Computed values

Within DFT (PBEsol), ZnBeS2 (P-4m2) is found to have a volume of 17 Å3/atom.

NaCl-type MgSe was studied in r2SCAN meta-GGA, where its volume equals 20 Å3/atom.

Within DFT (PBEsol), CdCu2GeS2Se2 (Fmm2) is found to have a volume of 21 Å3/atom.

Within HSE06 hybrid DFT, TiSSe (Pnma) is found to have a volume of 23 Å3/atom.

Within DFT (PBEsol), NiPt (R-3m) (+2.25% biaxial strain in the (10-10) plane) is found to have a volume of 13 Å3/atom.

Nb2ZrHfSi2 (I4mm) was studied in PET-MAD-S 1.6 (machine-learned potential), where its volume equals 18 Å3/atom.

AlMgSr2 (P4mm) was studied in r2SCAN-L, where its volume equals 34 Å3/atom.

Sc2Si3 (Imm2) was studied in r2SCAN meta-GGA, where its volume equals 18 Å3/atom.

ScLaCS (R3m) was studied in HSE12s, where its volume equals 19 Å3/atom.

Y2ZnGeO6 (R-3) was studied in DFT (PBEsol), where its volume equals 11 Å3/atom.

NbW2VSi8 (P4/mmm) was studied in vdW-DF, where its volume equals 14 Å3/atom.

Within SevenNet-l3i5 (machine-learned potential), CuIr2Ta (P4/mmm) is found to have a volume of 15 Å3/atom.

Within r2SCAN meta-GGA, ordered Hf0.5Zr0.5O2 (Pc) (+1% biaxial strain in the (001) plane) is found to have a volume of 11 Å3/atom.

Ru2C (Pnnm) was studied in r2SCAN+SOC, where its volume equals 11 Å3/atom.

Within HSEsol, HfZrCu4 (F-43m) is found to have a volume of 15 Å3/atom.

ZnMgSi (P-62m) was studied in r2SCAN-L, where its volume equals 17 Å3/atom.